Computed values

MgNiSc in P-62m, (10-10) facet, ISPIN = 1 / r2SCAN / workfunction 3.3 eV
CuMg3Pd in Cmcm, compare: mixture / RPBE against the same mixture relaxed again / energy above the competing-phase mixture (RPBE) 32 meV atom⁻¹
Ca2NbO6Sc in P21/c / r2SCAN / crystallographic density Dx 4.28 g cm⁻³ / energy relative to the most stable decomposition products -25 meV atom⁻¹ / cohesive energy Ec 6.59 eV per atom
LaHgGa in P-6m2, (11-22) surface / r2SCAN / workfunction 3.2 eV
La17LuO36Sc6 in P1 / HSE06 / crystallographic density Dx 5.77 g cm⁻³ / energy relative to the most stable decomposition products 36 meV atom⁻¹
Ga2Ir in Fm-3m, (3 3 1) facet / r2SCAN / surface energy 1.2 J m⁻²
Fe2TiO5 in Cmcm, (023) surface / r²SCAN+U+rVV10 / IE (semilocal DFT) 6.94 eV / CBM depth below vacuum (semi-local functional) 4.35 eV
N4TiZr3 in R-3m, S_i center / r2SCAN (remark: with the framework broken) / binding energy of an extra sulfur atom to the host lattice -4.44 eV
BaO12Sr3Ti4 in P4/mmm, (1 0 0) facet / r2SCAN / surface energy 1.2 J m⁻²
Os2TaTi in Fm-3m, (2 1 1) facet / r²SCAN+rVV10 / surface energy 3.2 J m⁻²
Ag16AuCd7O32Si8 in P1 / HSE06 / computed band gap 0.8 eV
Ti7W6O30 in P3 / r2SCAN / formation energy -2.7 eV per atom